r2SCAN gives Zr₃S₄Te₂ in P3m1 (remark: doubtful: it includes the strain energy of another functional's geometry) a formation energy of -1.54 eV per atom.
LDA predicts that Ca4SSe3 in Cmmm has a formation energy of -2.16 eV per atom.
rev-vdW-DF2 predicts that W₂Sn₃SSe₉ in P3m1 has a formation energy of -0.25 eV per atom.
BLYP predicts that titanium tungsten oxide (Ti₇W₆O₃₀) in P3 has a formation energy of -2.81 eV per atom.
PBEsol predicts that Cu2CdTiSe2Te2 in Fmm2 has a formation energy of -0.38 eV per atom.
vdW-DF gives intermetallic Ag₃Cu₇ in C2/m (remark: doubtful: it includes the strain energy of another functional's geometry) a formation energy of 0.13 eV per atom.
PET-OMat-S (machine-learned potential) gives scandium titanium arsenide (Sc₂TiAs₃) in I4/mmm a formation energy of -1.17 eV per atom.
PBEsol predicts that Au₂CdGeSe₃Te in Cm has a formation energy of -0.13 eV per atom.
LDA gives Na2H4InO4I in P4/nmm (remark: doubtful: it includes the strain energy of another functional's geometry) a formation energy of -1.47 eV per atom.
HSE06 gives yttrium silver silicide (YAgSi) in P6₃/mmc a formation energy of -0.61 eV per atom.
PBEsol gives AuCuBi2O2Se2 in P-4m2 a formation energy of -0.63 eV per atom.
LDA predicts that BaIn4Sb2 in C2/m (remark: doubtful: it includes the strain energy of another functional's geometry) has a formation energy of -0.33 eV per atom.
r2SCAN gives intermetallic Pd₄Ag₅ in C2/m a formation energy of -0.07 eV per atom.
LAK gives PNbO4 in C2/c a formation energy of -2.30 eV per atom.
LDA gives TiZrSnS6 in R3 (remark: doubtful: it includes the strain energy of another functional's geometry) a formation energy of -1.23 eV per atom.
optPBE-vdW gives nickel copper antimonide (Ni₅CuSb₂) in R3m (R3m configuration, 75% heteroatomic pairs) (remark: doubtful: it includes the strain energy of another functional's geometry) a formation energy of 0.00 eV per atom.
RPA@r2SCAN gives intermetallic VAu in P4/mmm (remark: not the ground state; doubtful) a formation energy of 0.04 eV per atom.
PBEsol gives Mg2AgO6I in R3 (R3 order with 88% unlike pairs) a formation energy of -1.39 eV per atom.
WC predicts that lanthanum ruthenium aluminum oxide (La₂RuAlO₆) in R3̄ (remark: doubtful: it includes the strain energy of another functional's geometry) has a formation energy of -2.87 eV per atom.
r2SCAN predicts that Ga₄Se₃S₂ in C2/m has a formation energy of -0.52 eV per atom.
r2SCAN gives potassium lanthanum tin oxide (KLaSn₂O₆) in P4/mmm a formation energy of -2.41 eV per atom.
PBEsol predicts that intermetallic Ni₃Au₂AgPb₂ in Amm2 has a formation energy of 0.20 eV per atom.
HSE06 gives Ni₄SiGe in Pmn2₁ a formation energy of -0.45 eV per atom.
r2SCAN gives Ag₂SbAlSe₄ in Ama2 a formation energy of -0.36 eV per atom.